Within HSE06 on r2SCAN+rVV10 geometries, beryllium-doped tetragonal Hf<sub>0.5</sub>Zr<sub>0.5</sub>O<sub>2</sub> (space group P42/nmc) with Be on 9.38% of its cation sites and compensating vacancies on 4.69% of its O sites (zero stress, one Zr<sub>15</sub>Hf<sub>14</sub>Be<sub>3</sub>O<sub>61</sub> special quasirandom structure (SQS)) (remark: the same calculation in r2SCAN+rVV10 missed its lab check) is found to have an energy relative to the polar orthorhombic Pca2_1 phase of -69.3 meV per formula unit. tetragonal (P42/nmc) Hf0.5Zr0.5O2 with Ge on 3.12% of the cation sites and uncompensated vacancies on 3.12% of the O sites (stress-free, one quasi-random Zr16Hf15GeO62 cell) was studied in HSE06 on r2SCAN+rVV10 geometries (remark: the same calculation in r2SCAN+rVV10 missed its lab check), where its energy relative to the polar orthorhombic Pca2_1 phase equals 28.7 meV per formula unit. In/Nb co-doped orthorhombic Pbcn HfO<sub>2</sub> with 6.25% In and 6.25% Nb on the cation sites (zero stress, one Hf<sub>28</sub>In<sub>2</sub>Nb<sub>2</sub>O<sub>64</sub> special quasirandom structure (SQS)) was studied in r2SCAN meta-GGA (remark: not checked against measurements), where its energy relative to the polar orthorhombic Pca2_1 phase equals 5.7 meV per formula unit. Within DFT (PBEsol), tetragonal (P42/nmc) ZrO2 with Sc on 3.12% of the cation sites and F on 1.56% of the anion sites (stress-free, one quasi-random Zr31ScO63F cell) (remark: the same calculation in r2SCAN+rVV10 missed its lab check) is found to have an energy relative to the polar orthorhombic Pca2_1 phase of 31.2 meV per formula unit. Within r2SCAN meta-GGA, gallium-doped tetragonal ZrO<sub>2</sub> (space group P42/nmc) with Ga on 6.25% of its cation sites and compensating vacancies on 1.56% of its O sites (zero stress, one Zr<sub>30</sub>Ga<sub>2</sub>O<sub>63</sub> special quasirandom structure (SQS)) (remark: the same calculation in r2SCAN+rVV10 missed its lab check) is found to have an energy relative to the polar orthorhombic Pca2_1 phase of -0.4 meV per formula unit. Al/Ta co-doped orthorhombic Pbcn Hf<sub>0.5</sub>Zr<sub>0.5</sub>O<sub>2</sub> with 3.12% Al and 3.12% Ta on the cation sites (zero stress, one Hf<sub>15</sub>Zr<sub>15</sub>AlTaO<sub>64</sub> special quasirandom structure (SQS)) was studied in HSE06 on r2SCAN+rVV10 geometries (remark: not checked against measurements), where its energy relative to the polar orthorhombic Pca2_1 phase equals -0.9 meV per formula unit. Within DFT (PBEsol), antipolar orthorhombic (Pbca) HfO<sub>2</sub> doped with 6.25 cat.% Bi, charge-compensated by oxygen vacancies on 1.56% of the O sites (zero stress, one Hf<sub>30</sub>Bi<sub>2</sub>O<sub>63</sub> special quasirandom structure (SQS)) (remark: not checked against measurements) is found to have an energy relative to the polar orthorhombic Pca2_1 phase of -10.3 meV per formula unit. Within HSE06 on r2SCAN+rVV10 geometries, ZrO<sub>2</sub>:Al,Ce (P21/c monoclinic), Al on 6.25% and Ce on 3.12% of cation sites, compensating vacancies on 1.56% of O sites (zero stress, one Zr<sub>29</sub>Al<sub>2</sub>CeO<sub>63</sub> special quasirandom structure (SQS)) (remark: not checked against measurements) is found to have an energy relative to the polar orthorhombic Pca2_1 phase of -52.9 meV per formula unit. magnesium-doped tetragonal Hf<sub>0.5</sub>Zr<sub>0.5</sub>O<sub>2</sub> (space group P42/nmc) with Mg on 9.38% of its cation sites and compensating vacancies on 4.69% of its O sites (zero stress, one Zr<sub>15</sub>Hf<sub>14</sub>Mg<sub>3</sub>O<sub>61</sub> special quasirandom structure (SQS)) was studied in DFT (PBEsol) (remark: the same calculation in r2SCAN+rVV10 missed its lab check), where its energy relative to the polar orthorhombic Pca2_1 phase equals -18.8 meV per formula unit. Within DFT (PBEsol), monoclinic (P21/c) Hf0.5Zr0.5O2 with Y on 12.5% of the cation sites and compensating vacancies on 3.12% of the O sites (stress-free, one quasi-random Hf14Zr14Y4O62 cell) (remark: not checked against measurements) is found to have an energy relative to the polar orthorhombic Pca2_1 phase of -29.1 meV per formula unit. antipolar orthorhombic (Pbca) HfO<sub>2</sub> doped with 12.5 cat.% Nd, charge-compensated by oxygen vacancies on 3.12% of the O sites (zero stress, one Hf<sub>28</sub>Nd<sub>4</sub>O<sub>62</sub> special quasirandom structure (SQS)) was studied in DFT-LDA (remark: not checked against measurements; the polar phase is strongly distorted), where its energy relative to the polar orthorhombic Pca2_1 phase equals 0.2 meV per formula unit. antipolar orthorhombic Hf<sub>0.5</sub>Zr<sub>0.5</sub>O<sub>2</sub> (space group Pbca) in which lanthanum and germanium substitute for 12.5% and 6.25% of the cations, respectively, and 3.12% of the oxygen sites are left empty to compensate (zero stress, one Hf<sub>13</sub>Zr<sub>13</sub>La<sub>4</sub>Ge<sub>2</sub>O<sub>62</sub> special quasirandom structure (SQS)) was studied in DFT (PBEsol) (remark: not checked against measurements), where its energy relative to the polar orthorhombic Pca2_1 phase equals 4.4 meV per formula unit. Ca-doped monoclinic HfO<sub>2</sub> (P21/c) with Ca on 6.25% of cation sites and charge-compensating vacancies on 3.12% of O sites (zero stress, one Hf<sub>30</sub>Ca<sub>2</sub>O<sub>62</sub> special quasirandom structure (SQS)) was studied in r2SCAN+rVV10 (remark: not checked against measurements), where its energy relative to the polar orthorhombic Pca2_1 phase equals -26.4 meV per formula unit. Within DFT (PBEsol), P21/c Hf<sub>0.5</sub>Zr<sub>0.5</sub>O<sub>2</sub> with 6.25% of the cations replaced by Te (zero stress, one Hf<sub>15</sub>Zr<sub>15</sub>Te<sub>2</sub>O<sub>64</sub> special quasirandom structure (SQS)) (remark: not checked against measurements) is found to have an energy relative to the polar orthorhombic Pca2_1 phase of -56.7 meV per formula unit. monoclinic P21/c HfO<sub>2</sub> co-doped with Lu (6.25%) and Ta (6.25%) on the cation sublattice (zero stress, one Hf<sub>28</sub>Lu<sub>2</sub>Ta<sub>2</sub>O<sub>64</sub> special quasirandom structure (SQS)) was studied in r2SCAN meta-GGA (remark: not checked against measurements), where its energy relative to the polar orthorhombic Pca2_1 phase equals -57.2 meV per formula unit. Within HSE06 on r2SCAN+rVV10 geometries, antipolar orthorhombic (Pbca) ZrO2 with La on 12.5% of the cation sites, Ti on 6.25% of the cation sites and compensating vacancies on 3.12% of the O sites (stress-free, one quasi-random Zr26La4Ti2O62 cell) (remark: not checked against measurements; the polar phase is strongly distorted) is found to have an energy relative to the polar orthorhombic Pca2_1 phase of -14.2 meV per formula unit.